DFT results

## trigonal Au₃InSn₄ [#164]
PET-MAD-S 1.6 (machine-learned potential) results
elastic stiffness constant C44: 10.90 GPa

## trigonal CoAg₃Cu₂Sn₆ [#164]
MACE-MPA-0 (machine-learned potential) results
elastic stiffness constant C44: 27.30 GPa

## Hf4NbN5 [I4/mmm]
PET-MAD-S 1.6 (machine-learned potential) results
elastic stiffness constant C44: 55.39 GPa
VRH Poisson's ratio: 0.301
longitudinal wave velocity of the polycrystalline aggregate: 5.424 km s⁻¹
aggregate shear-wave velocity V_S: 2.892 km s⁻¹
elastic Debye temperature θ_D: 426.2 K

## alpha-Al
PBEsol results
elastic stiffness constant C44: 38.82 GPa
observed: C44 = 28.3 GPa (fcc, single crystal)

## hexagonal VNbC₂ [#187]
MACE-MPA-0 (machine-learned potential) results
elastic stiffness constant C44: 90.74 GPa
VRH Poisson's ratio: 0.342
longitudinal wave velocity of the polycrystalline aggregate: 8.391 km s⁻¹
aggregate shear-wave velocity V_S: 4.116 km s⁻¹
elastic Debye temperature θ_D: 627.6 K

## rhombohedral Y₂Pd₂BiSb [#160]
PET-OMat-S (machine-learned potential) results
elastic stiffness constant C44: 39.19 GPa

## hexagonal K3Bi [P63/mmc]
PET-OMAD-S (machine-learned potential) results
elastic stiffness constant C44: 4.65 GPa
VRH Poisson's ratio: 0.252
longitudinal wave velocity of the polycrystalline aggregate: 2.474 km s⁻¹
aggregate shear-wave velocity V_S: 1.424 km s⁻¹
elastic Debye temperature θ_D: 133.3 K

## In3NAs2 [I-4m2]
PBEsol results
elastic stiffness constant C44: 34.48 GPa
VRH Poisson's ratio: 0.329
empirical-model Hv: 4.199 GPa
longitudinal wave velocity of the polycrystalline aggregate: 4.248 km s⁻¹
aggregate shear-wave velocity V_S: 2.145 km s⁻¹
elastic Debye temperature θ_D: 250.8 K